| Crystal | Case | Functional | Remark | Result |
|---|---|---|---|---|
| reaction [Ga(H2O)6]³⁺ + C2H2N3⁻ ⇌ [Ga(C2H3N3)(OH)(H2O)4]²⁺ + H2O in aqueous solution | ligand, in any protonation state: 1,2,3-triazole | r2SCAN-D4/SMD//B3LYP-D4 with no outer waters | the same calculation in ωB97M-V/SMD missed its lab check; the method's mean absolute error on like measurements is 8.8 log units | log₁₀ K_bind (25 °C) 18.5 |
| gaseous CNMe | name: methyl isocyanide | r2SCAN-D4//ωB97X-D3(BJ) | not checked against measurements; the ion is at best metastable; a dipole-bound anion wouldn't show in this basis | EA (adiabatic, anion made up of loosely associated fragments) -0.10 eV |
| clean (001)-oriented C54 TiSi2 surface | surface Ti atom (bonded to H and 8 Si; 0.1 Å below the adsorbate-free surface's top heavy atom) beside intact adsorbed acetone, θ = 0.64 nm⁻² | PBEsol ΔSCF on r2SCAN+rVV10 geometries | its lab check passed, but had no case like this; the thin slab distorts; the surface is metastable, as it has a lower form | ΔBE(Ti 2p3/2) vs. the substrate peak 0.33 eV |
| amorphous In-Ga-Zn-O (In:Ga:Zn = 1:3:6) | O atom (bonded to 1 In, 1 Ga and 1 Zn; 2.85 Å from the defect) at an O vacancy holding one H (charge +1; as H on metal; the missing O was bonded to 1 Ga and 3 Zn; nearest metals Ga at 1.7 Å, Zn at 2.1 Å, Zn at 2.4 Å, Zn at 2.8 Å and Zn at 3.3 Å) | r2SCAN | not checked against measurements; a learned potential made the glass; without the cell's charged background, about 0.2 eV higher per unit of positive charge; with the core hole its sign may differ | initial-state oxygen 1s core-electron binding energy minus its mean value in the film without defects 0.21 eV; initial-state ΔBE(O 1s) vs. the same atom without the defect -0.01 eV |
| amorphous Si3N4 with surface densities of 4.3 NH2 and 4.3 NH per nm² | reaction RuO4 → RuO4* (in which the surface's Si-N bond parts), simulation cell cross-section 1.16 nm² | optB88-vdW//r2SCAN+rVV10 | r2SCAN+rVV10 missed its lab check on barriers; an unconfirmed saddle; its edge-sharing tetrahedra may be unusually reactive; one patch of a glass that a learned potential made; the slab has a lower form | ΔE‡ relative to the separated reactants 0.19 eV |
| pristine anatase TiO2(101) | ordered monolayer of the sulfonic acid C6H6O3S (R-SO3H → RSO3* + H*, R = phenyl, H* on a surface anion), 2.58 molecules/nm², 1 per cell | rev-vdW-DF2 | this kind of calculation missed its lab check; such changes were mostly too negative | coating-induced vacuum level shift without band bending -1.49 eV |
| Ru (0001), bare | tricarbonyl(trimethylenemethane)ruthenium adsorbed on a full inhibitor layer of CF3COOH (bound by CF3COOH → C2O2F3* + ½ H2; 6.3 per nm²), less one molecule per cell,, 1.57 nm² supercell, gas pressure 10 Pa | transition-state theory on r2SCAN+rVV10 | not checked against measurements; with estimated vibrations | log10 of the equilibrium fractional coverage by the intact molecule at 250 °C, ignoring reactions -11.1 |
| a-InGaZnO4 at a low density of 4.75 g/cm³ | Ga atom (neighbours O at 1.80, 1.86 and 1.88 Å; nearest metal Zn at 2.79 Å; 1.78 Å from the defect) with the most spin in its sphere at an O vacancy (charge +1; the missing O was bonded to 2 In and 1 Ga; nearest metals Ga at 1.8 Å, In at 2.3 Å, In at 2.6 Å, Zn at 2.7 Å and Ga at 3.1 Å) | HSE06 on r2SCAN geometries | not checked against measurements; a learned potential made the glass; this method's Ga and In couplings were 30 to 70% too small in two measured radicals; the isotropic part lacks core polarization; this form is never the stable one in HSE06 | Ga-69 isotropic HFCC 1783 MHz; principal ⁶⁹Ga hyperfine coupling constant of smallest magnitude 1715 MHz; ⁶⁹Ga hyperfine principal value (intermediate in magnitude) 1717 MHz; ⁶⁹Ga hyperfine coupling Azz (largest-magnitude principal value) 1918 MHz |